{"formula": "K2Ba2BiSb", "sg": "#115", "xc": "r2SCAN+D3(BJ)-ATM", "computed Eg [eV]": 1.34}
{"formula": "Sc2Au3Ag", "sg": "P4mm", "xc": "WC", "computed Eg [eV]": 0.00}
{"formula": "InGaAlN3", "sg": "#8", "xc": "hybrid DFT (HSE06)", "computed Eg [eV]": 2.44}
{"formula": "K3In2GaO6", "sg": "#12", "xc": "DD-r2SCANH+SOC", "computed Eg [eV]": 5.29}
{"formula": "GeSn2Te3", "sg": "#164", "xc": "r2SCAN0", "computed Eg [eV]": 0.90}
{"formula": "Fe2Zn2OSe3", "sg": "#21", "xc": "hybrid DFT (HSE06)", "remark": "doubtful", "computed Eg [eV]": 1.81}
{"formula": "ordered Hf1.5Ti0.5BiP", "sg": "#156", "xc": "DFT (PBEsol)", "computed Eg [eV]": 0.00}
{"formula": "Cs2CdO2", "sg": "#139", "xc": "hybrid DFT (HSE06)", "computed Eg [eV]": 2.94}
{"formula": "MgZnGeS4", "sg": "I-4", "xc": "hybrid DFT (HSE06)", "computed Eg [eV]": 3.60}
{"formula": "Rb2CrF5", "sg": "P4/mmm", "case": "+3% biaxial strain in the (001) plane", "xc": "hybrid DFT (HSE06)", "computed Eg [eV]": 5.20}
{"formula": "AlB2-type CrB2", "xc": "hybrid DFT (HSE06)", "computed Eg [eV]": 0.00, "measured": "band gap 0 eV (a metal, no gap)"}
{"formula": "B2NP", "sg": "#156", "case": "+1% biaxial strain in the (10-10) plane", "xc": "hybrid DFT (HSE06)", "computed Eg [eV]": 1.05}
{"formula": "zinc-blende GaAs", "case": "+6.75% shear strain between [001] and [110]", "xc": "N12-SX", "computed Eg [eV]": 1.05, "measured": "unstrained GaAs (sphalerite, F-43m): band gap 1.42 eV (298 K)"}
{"formula": "ZrAuCuAl", "sg": "#216", "xc": "DFT (LDA)", "computed Eg [eV]": 0.00}
{"formula": "Ga5In3N8", "sg": "P3m1", "xc": "r2SCANh", "computed Eg [eV]": 1.33}
{"formula": "ordered Mg0.5Cd0.5O", "sg": "#59", "xc": "SCAN", "computed Eg [eV]": 1.58}